DFT results

β-Si₃N₄(0001) with 6.0 NH₂/nm² and 6.0 NH/nm², band of the symmetric C-H stretch of CH3 bonded to N (4 modes per cell) at the reacting site after the step N-H* + Hf(NMe2)4 → N-Hf(NMe2)3* + HNMe2, 1.5 nm² surface cell by rev-vdW-DF2 (remark: such values missed their lab check in r2SCAN+rVV10; the product may have lower forms) → harmonic freq. (intensity-weighted avg.) 2827 cm-1
α-cristobalite SiO2(101) with 4.9 single silanols per nm², band of the antisymmetric Si-O stretch of O bonded to two Si (one mode per cell) at the reacting site after the step O-H* + Si(nPr)(OMe)3 → O-Si(nPr)(OMe)2* + MeOH, 1.6 nm² cell by r2SCAN+rVV10 (remark: such values missed their lab check in r2SCAN+rVV10; the product may have lower forms) → ν̃_harm 1149 cm-1, ω_harm (D in place of H) 1156 cm-1
otherwise H-saturated Si(110) surface, band of the Si-H stretch of SiH bonded to three Si (one mode per cell) at the reacting site after the step Si2H5* → SiH* + SiH4(g) (at two bonded surface atoms (Si-Si2H5 and Si-H)), 1.3 nm² surface cell by rev-vdW-DF2 (remark: the product may have lower forms) → ν̃_harm 2112 cm-1
hydroxylated α-Al2O3(0001), with 15.3 bridging OH per nm², gain peak (mostly the O-H stretch of weakly hydrogen-bonded OH bonded to two Al; the lower in wavenumber of 2 such) in the infrared difference spectrum (after less before, reacting groups only, field normal to the surface, 20 cm-1 line width) of the step O-H* + SiMe3(NMe2) → O-SiMe3* + HNMe2, 1.4 nm² cell by r2SCAN+rVV10 (remark: such values missed their lab check in r2SCAN+rVV10; the product may have lower forms) → ν̃_harm 3850 cm-1
hydroxyl-terminated monoclinic HfO₂(1̄11) with 2.3 terminal and 2.3 bridged OH per nm², band of the O-H stretch of OH bonded to two Hf (one mode per cell) at the reacting site after the step OH* + EtSH → SEt* + H2O, 1.3 nm² surface cell by rev-vdW-DF2 (remark: such values missed their lab check in r2SCAN+rVV10; the product may have lower forms) → ν̃_harm 3656 cm-1
GaN(0001) covered by 3/4 ML NH₂ + 1/4 ML NH₃ at Ga atop sites, band of the wag of NH2 bonded to Ga (mixed with the torsion of NH3 bonded to Ga; the 2nd highest in wavenumber of 3 such; 3 modes per cell), 1.0 nm² surface cell by DFT (PBEsol) (remark: the slab has an unscreened polarization field) → harmonic freq. (intensity-weighted avg.) 652 cm-1
otherwise H-covered 3C-SiC(001)-2×1, band of the C-H stretch of CH bonded to C and Si (2 modes per cell) at the reacting site after the step C2H2(g) → C2H2* (at the two atoms of one dimer (bare Si and bare Si)), 1.5 nm² surface cell by r2SCAN+rVV10 (remark: the product may have lower forms) → harmonic freq. (intensity-weighted avg.) 3087 cm-1, Morse-corrected vibrational frequency 2954 cm-1, ω_harm (D in place of H) 2286 cm-1
gaseous TiO(OH)⁺, singlet, cation of: hydroxooxotitanium by ωB97X-D3(BJ) → harmonic vibrational frequency of mode 1 of 6 (ascending order) 283 cm-1, harmonic vibrational frequency of mode 2 of 6 (ascending order) 598 cm-1, harmonic vibrational frequency of mode 3 of 6 (ascending order) 625 cm-1, harmonic vibrational frequency of mode 4 of 6 (ascending order) 879 cm-1, harmonic vibrational frequency of mode 5 of 6 (ascending order) 1188 cm-1, harmonic vibrational frequency of mode 6 of 6 (ascending order) 3824 cm-1
Ge-I, interstitial O atom neighboring an interstitial O atom, at the measured lattice, charge 0, Cs symmetry, local vibrational mode: the 2nd highest of 4, shared by the defect's O and O by r2SCAN meta-GGA → ν_harm 770 cm-1, harmonic vibrational frequency (64-site supercell, single k-point) 760 cm-1, harmonic frequency with ¹⁸O replacing ¹⁶O at both O sites of the defect 730 cm-1
c-In₂O₃, interstitial N atom, charge +3, C2 symmetry, local vibrational mode: the highest of 3 by PBEsol at r2SCAN's lattice (remark: its lab check passed, but had no case like this) → ν_harm 1222 cm-1
gaseous SeHBr⁻, doublet, anion of: bromohydridoselenium by ωB97X-D3(BJ) → harmonic vibrational frequency of mode 1 of 3 (ascending order) 142 cm-1, harmonic vibrational frequency of mode 2 of 3 (ascending order) 381 cm-1, harmonic vibrational frequency of mode 3 of 3 (ascending order) 2492 cm-1
gaseous TaCl3⁺, doublet, cation of: tantalum trichloride by ωB97X-D3(BJ) → harmonic vibrational frequency of mode 1 of 6 (ascending order) 32 cm-1, harmonic vibrational frequency of mode 2 of 6 (ascending order) 104 cm-1, harmonic vibrational frequency of mode 3 of 6 (ascending order) 106 cm-1, harmonic vibrational frequency of mode 4 of 6 (ascending order) 458 cm-1, harmonic vibrational frequency of mode 5 of 6 (ascending order) 487 cm-1, harmonic vibrational frequency of mode 6 of 6 (ascending order) 487 cm-1
AlN(101̄0) with all Al on-top sites singly occupied by NH₂ and all N on-top sites by H, band of the antisymmetric C-H stretch of CH3 bonded to Si (6 modes per cell) at the reacting site after the step N-H* + SiMe3(NMe2) → N-SiMe3* + HNMe2, 0.9 nm² surface cell by rev-vdW-DF2 (remark: the product may have lower forms) → harmonic freq. (intensity-weighted avg.) 3003 cm-1
clean Cu(111) surface, band of the umbrella of CH3 bonded to C (one mode per cell) at the reacting site after the step EtSH → SEt* + H* (EtSH dissociates at a bond to H), 0.9 nm² surface cell by r2SCAN+rVV10 (remark: such values missed their lab check in r2SCAN+rVV10; the product may have lower forms) → ν̃_harm 1386 cm-1
2H-MoS₂ (P6₃/mmc, hexagonal), substitutional Cl impurity at the S site neighboring an interstitial H atom, 2H polytype, at the measured lattice, charge 0, Cs symmetry, local vibrational mode: the 2nd highest of 5, a bend or wag of H across its bonds to Mo and Cl by RPBE → ν_harm 703 cm-1